r2SCAN run on LaPa3N6 (space group P21/m) finished: electron effective mass = 1.20 m₀
r²SCAN+rVV10 run on C13H12Br2N4OZn (space group P-1) finished: electron effective mass = 5.30 m₀
r2SCAN run on Cs2AcIO6 (space group R-3m) finished: electron effective mass = 0.80 m₀
r2SCAN run on SrTa2V2O11 (space group Cm) finished: electron effective mass = 1.40 m₀
r²SCAN+rVV10 run on BiInS3 (space group P21/m) finished: electron effective mass = 0.35 m₀
r²SCAN+rVV10 run on CsRbB2Cl8 (space group P-3) finished: electron effective mass = 0.47 m₀
r2SCAN run on Ba3Ga2(HPO3)6 (space group R-3) finished: electron effective mass = 0.85 m₀
r2SCAN run on Ca2CuZn2As3 (space group P63/mmc) finished: electron effective mass = 0.17 m₀
r2SCAN run on Sb6O7(SO4)2 (space group Ccc2) finished: electron effective mass = 1.20 m₀
r²SCAN+U+rVV10 run on K2TlMnBr6 (space group P-1) finished: electron effective mass = 1.70 m₀
r²SCAN+rVV10 run on SnGe2F8 (space group C2/m) finished: electron effective mass = 1.10 m₀
r2SCAN run on Sn2(PO4)Cl (space group Ama2) finished: electron effective mass = 0.62 m₀
r2SCAN run on CsSeF6 (space group R-3m) finished: electron effective mass = 6.30 m₀
r2SCAN run on Ag6RuF12 (space group R-3) finished: electron effective mass = 46.00 m₀
r²SCAN+rVV10 run on Na2LiTlBr4 (space group Cmcm) finished: electron effective mass = 1.20 m₀
r2SCAN run on TbErCu2O4 (space group P-3m1) finished: electron effective mass = 0.78 m₀
r²SCAN+U+rVV10 run on MgCo2Mn4O12 (space group C2) finished: electron effective mass = 2.10 m₀
r2SCAN run on Tl2U3HfO12 (space group R-3m) finished: electron effective mass = 14.00 m₀
r²SCAN+rVV10 run on Ba2InTaS6 (space group P21/c) finished: electron effective mass = 0.52 m₀
r2SCAN run on SrUO4 (space group R-3m) finished: electron effective mass = 4.10 m₀
r2SCAN run on Na3Cr3SiSe8 (space group R-3m) finished: electron effective mass = 0.57 m₀
r²SCAN+rVV10 run on CaPb4Te5 (space group I4/mmm) finished: electron effective mass = 0.23 m₀
r2SCAN run on Gd(SH)3 (space group P63/m) finished: electron effective mass = 14.00 m₀
r²SCAN+rVV10 run on FrGdCdTe3 (space group Cmcm) finished: electron effective mass = 41.00 m₀